Computed values

Compound, Symmetry, Case, Method, Density of states within about 0.4 eV of the Fermi level [states/eV per atom]
Zr3Nb2Ge3, "P6_3/mcm, No. 193", "Sn_Ge, 1 of 12 replaced", hybrid DFT (HSE06), 0.447